4H-carborundum (space group P6$_3$mc, no. 186), F$_{C}$ defect, 4H polytype, hexagonal (h) C site, charge +1, F relaxed off the site by HSE (remark: from a small supercell, whose images affect the defect strongly) => interatomic distance between F and the 3rd through 4th nearest of the silicon atoms neighboring it or its unrelaxed position 2.50 angstrom, stretching constant k(F–Si) for the 3rd–4th nearest Si among atoms neighboring F or its starting site 2.1 eV/Å²